First-principles data

formula & symmetry & system & functional & remark & result & measured \\
\hline
La3ZrSb5 & P63/mcm & neutral Sb vacancy (7-fold site), 36-atom cell & r2SCAN+rVV10 & - & density of states within about 0.4 eV of the Fermi energy 0.293 states/eV per atom & - \\
ordered CaMg$_{0.5}$Zn$_{0.5}$Bi$_2$ & C2 & Au on the Zn site ($\mathrm{Au_{Zn}}$), substitution level 1/4 & optPBE-vdW & doubtful: it includes the strain energy of another functional's geometry & substitution energy E$_{sub}$ -0.52 eV & - \\
Cu$_3$In$_2$ & P$\bar{3}$m1 & - & r2SCAN+D3(BJ)-ATM+SOC & - & density of states within about 0.4 eV of the Fermi energy 0.221 states/eV per atom & - \\
ordered PdTe$_{1.25}$S$_{0.75}$ & P3m1 & neutral Te on the S site ($\mathrm{Te_{S}}$) (site 3 of 3), 36-atom host supercell, chemical potentials taken from the elemental phases & r2SCAN+rVV10 & - & E$_{form}$ -0.38 eV & - \\
AuAg$_2$ & I4$_1$/amd & neutral Ag monovacancy ($\mathrm{V_{Ag}}$) (next to 8 Ag and 4 Au), silver-rich, 24 atoms/cell & DFT-r2SCAN & - & E$_{form}$ 0.81 eV & - \\
Sc$_2$FeIr$_5$B$_2$ & P4/mbm & C on the B site ($\mathrm{C_{B}}$), substitution level 1/8 & DFT-PBEsol & - & substitution energy E$_{sub}$ 2.39 eV & - \\
BaBiO$_3$ & R3 & Sn on the Bi site ($\mathrm{Sn_{Bi}}$) (site 2 of 2), substitution level 1/8 & TPSSh & - & calculated maximum bandgap in the neighbourhood of the Fermi energy 1.279 eV; calculated energy gap between occupied and unoccupied states 0.978 eV; net spin magnetization integrated over the cell 1 μB; maximum site-projected spin moment 0.157 μB & - \\
Sr$_3$GaO & Pm$\bar{3}$m & neutral Sr on the Ga site ($\mathrm{Sr_{Ga}}$), simulation box of 40 atoms & DFT-HSE06 & - & density of states within about 0.4 eV of the Fermi energy 0.479 states/eV per atom & - \\
ordered Cd$_{0.75}$Mg$_{0.125}$Zn$_{0.125}$S$_{0.75}$Se$_{0.25}$ & Fmm2 & - & DFT-r2SCAN & - & volume per atom 25.1 Å³/atom & - \\
CaCoNiSi$_2$ & I$\bar{4}$m2 & neutral Ca monovacancy ($\mathrm{V_{Ca}}$), simulation box of 25 atoms & OFR2 & - & density of states within about 0.4 eV of the Fermi energy 0.645 states/eV per atom & - \\
ordered In$_{0.4}$Ga$_{0.6}$P(1 0 0) & I$\bar{4}$m2 & 7.9 Å thick film & DFT-HSE06 & - & calculated band gap 1.83 eV & In0.4Ga0.6P (alloy, F-43m): optical gap 1.85 eV (continuous film 3-3.5 nm thick on GaP(111), made by In ion implantation and annealing, optical absorption edge extrapolation) \\
ZrSHCl & R3m & neutral Zr vacancy, 28-atom cell & DD-RSH-CAM & doubtful & net spin magnetization integrated over the cell 0.500 μB; maximum site-projected spin moment 0.072 μB & - \\
Sr$_2$CrTaO$_6$ & I4/m & In on the Sr site ($\mathrm{In_{Sr}}$), substitution level 1/8 & DFT-r2SCAN & not the ground state & maximum site-projected spin moment 2.496 μB & - \\
Fe5PtPdNi3 & Amm2 & (010) surface, 5.4 Å film & DFT-r2SCAN & doubtful & DOS spin polarization near E$_F$ -70.97 % & - \\
ZnMnSiO$_5$ & P$\bar{1}$ & Ta on the Mn site ($\mathrm{Ta_{Mn}}$) (site 1 of 2), substitution level 1/4 & r2SCAN+rVV10 & not the ground state; doubtful: it includes the strain energy of another functional's geometry & substitution energy E$_{sub}$ -3.83 eV & - \\
Sc$_5$TiAs$_6$ & C2/m & - & DFT-r2SCAN & - & a-axis length 6.635 Å; unit cell dimension b 11.49 Å; length of lattice vector c 6.636 Å & - \\
Ca$_2$MnN$_3$ & P$\bar{1}$ & - & DFT-PBEsol & - & a-axis length 5.294 Å; unit cell dimension b 5.635 Å; length of lattice vector c 6.234 Å; volumetric mass density 3.790 g cm⁻³; mean nearest-neighbor separation 1.945 Å; minimum distance between any two atoms 1.698 Å & - \\
CsScS$_2$(11$\bar{2}$0) & R3m & 5.7 Å thick film & HISS & - & valence band maximum below the vacuum level 4.68 eV & - \\
LiNbO3-type ZnGeO$_3$ & R3c & Si on the Zn site ($\mathrm{Si_{Zn}}$), substitution level 1/8 & DFT-PBEsol & - & substitution energy E$_{sub}$ -0.89 eV & - \\
VTaNbC$_3$ & I4mm & - & MACE-MPA-0 (machine-learned potential) & - & lowest zone-centre optic mode frequency (negative when imaginary) 126.5 cm-1 & - \\
Sr$_5$Si$_4$ & - & (010)-cut slab, roughly 7 angstroms thick & DFT-HSE06 & - & calculated band gap 0.00 eV & - \\
Ba$_3$Ni$_2$O$_6$ & I4/mmm & - & DFT-PBEsol & - & lowest zone-centre optic mode frequency (negative when imaginary) 66.47 cm-1 & - \\
Sb$_3$AsS$_6$ & - & neutral As monovacancy ($\mathrm{V_{As}}$) in a sheet, simulation box of 40 atoms & HISS & doubtful & net spin magnetization integrated over the cell 1 μB & - \\
MgZr2Rh & P4mm & (110) surface, 6.8 Å film & DFT-HSE06 & doubtful: it includes the strain energy of another functional's geometry & specific surface energy 1.68 J m⁻² & - \\
Nb4CrN5 & I4/m & (001) surface, 6.5 Å film & HSE12s & - & total magnetic moment per atom 0.33 μB/atom & - \\
Mo$_3$CrC$_4$(1 0 0) & Imm2 & 7.1 Å thick film & HLE17 & - & work function Φ 4.68 eV & - \\
wurtzite-derived MgGeN$_2$ & - & Bi on the Ge site ($\mathrm{Bi_{Ge}}$), substitution level 1/8 & PET-OMat-S (machine-learned potential) & - & substitution energy E$_{sub}$ 3.95 eV & - \\
CaIr$_2$In$_7$ & I4/mmm & - & MACE-MPA-0 (machine-learned potential) & - & lowest zone-centre optic mode frequency (negative when imaginary) 43.11 cm-1 & - \\
MnFe$_3$Co & I4mm & neutral Fe monovacancy ($\mathrm{V_{Fe}}$) (next to 4 Fe and 4 Mn), simulation box of 25 atoms & mBEEF & doubtful: the cells may be in different spin or electronic states, so their differences needn't come from the stated change & density of states within about 0.4 eV of the Fermi energy 0.643 states/eV per atom; DOS spin polarization near E$_F$ 14.13 %; net spin magnetization integrated over the cell 53.55 μB; maximum site-projected spin moment 2.917 μB & - \\
Mo$_3$CoNi$_2$Si$_3$ & Imm2 & - & DFT-r2SCAN & - & density of states within about 0.2 eV of the Fermi energy 0.796 states/eV per atom & - \\
MgTm(1 1 0) & Pm$\bar{3}$m & 5.4 Å thick film & rev-vdW-DF2+U & - & total magnetic moment per atom 0.53 μB/atom & - \\
BaNb2O6 & Pbam & (100) surface, 9.1 Å film & DFT-PBEsol & - & conduction band minimum below the vacuum level 3.66 eV & - \\